Simulation summary

Crystal & Space group & Case & Method & Remark & Result \\
\hline
orthorhombic KTi3TaSi6As2 & Amm2 & - & r²SCAN & - & net moment 0.00 μB/atom \\
SnSiO2F4 & Cmme & (001) surface & band alignment in G0W0 (on r2SCAN's bands) & the crystal distorts in a learned potential & ionisation energy by G0W0 12.44 eV; electron affinity by G0W0 at the most stable face 4.57 eV \\
Li$_{3}$Ni$_{2}$TiO$_{6}$ & C2, no. 5 & neutral O vacancy defect & r2SCAN+U & - & change of the net moment by a vacancy 0.00 μB \\
KInTe$_{2}$ & I4/mcm, no. 140 & - & r2SCAN+rVV10 & - & density 5.01 g/cm³; energy above competing phases -93 meV/atom; cohesive energy 3.03 eV/atom \\
HgSO$_{4}$ & Pmn2$_{1}$, no. 31 & - & the study of doping limits (r2SCAN, against HSE06's band edges) & - & p-type doping limit above the valence-band top 0.85 eV; n-type doping limit below the conduction-band bottom 0.39 eV \\
CaV$_{3}$Sb$_{4}$ & Fmmm, no. 69 & - & PBEsol & - & shear modulus 57 GPa; Young's modulus 139 GPa \\
Rb$_{3}$KPd$_{2}$Te$_{2}$O$_{10}$ & P2$_{1}$/m, no. 11 & - & r²SCAN & - & energy of formation -1.32 eV/atom \\
CsGaSe$_{2}$-mC16 & C2/c, no. 15 & - & r2SCAN+rVV10 & - & bulk modulus 17 GPa \\